DFT results

TbCr2As2 (Pmmn, no. 59) / PBE / unit-cell parameter a: 4.173 angstrom / b-axis length: 4.513 angstrom / c lattice constant: 9.923 angstrom